Calculated properties

Q: What does CCSD(T)//ωB97X-D3(BJ) give for the gas-phase dissociative electron attachment e⁻ + ZnMeBr → ZnMe + Br⁻ (remark: not checked against measurements)?
A: The thermochemical threshold energy at 0 K is 0.93 eV.

Q: What does CCSD(T)//ωB97X-D3(BJ) give for the gas-phase dissociative ionization e⁻ + NC4H8 → C4H7N⁺ (SMILES C1=NCCC1) + H + 2 e⁻ (parent molecule: the neutral radical of the pyrrolidino ligand) (remark: not checked against measurements)?
A: The thermochemical threshold energy at 0 K is 10.43 eV.

Q: What does r2SCAN-D4//ωB97X-D3(BJ) give for the gas-phase dissociative ionization e⁻ + TiCp2Me2 → TiCpMe2 + Cp⁺ + 2 e⁻ (remark: not checked against measurements)?
A: The thermochemical threshold energy at 0 K is 11.39 eV.

Task: estimate the ωB97M-V//ωB97X-D3(BJ) result for the gas-phase dissociative ionization e⁻ + MoCl2(NCMe)2 → MoCl(NCMe)2 + Cl⁺ + 2 e⁻ (NCMe: acetonitrile) (remark: not checked against measurements).
Answer: thermochemical threshold energy at 0 K 17.63 eV

Q: What does B2GP-PLYP-D3(BJ)//ωB97X-D3(BJ) give for electron-impact cracking of Ir(C2H4)(CO) gas to Ir(CO)⁺ + C2H4 + 2e⁻ (remark: not checked against measurements)?
A: The thermochemical threshold energy at 0 K is 10.46 eV.

Q: What does r2SCAN-D4//ωB97X-D3(BJ) give for electron-impact cracking of IrH(PF3) gas to IrH⁺ + PF3 + 2e⁻ (remark: not checked against measurements; includes a large, rough spin-orbit shift)?
A: The thermochemical threshold energy at 0 K is 11.35 eV.

Task: estimate the B2GP-PLYP-D3(BJ)//ωB97X-D3(BJ) result for the gas-phase dissociative electron attachment e⁻ + c-C4H2F4 → C4H2F3 (SMILES F[C]1C=CC1(F)F) + F⁻ (parent molecule: 3,3,4,4-tetrafluorocyclobutene) (remark: not checked against measurements).
Answer: thermochemical threshold energy at 0 K 1.50 eV

Q: What does ωB97M-V//ωB97X-D3(BJ) give for the gas-phase dissociative electron attachment e⁻ + InH2(NMe3) → InH(NMe3)⁻ (as loosely held pieces) + H (remark: not checked against measurements)?
A: The thermochemical threshold energy at 0 K is 1.83 eV.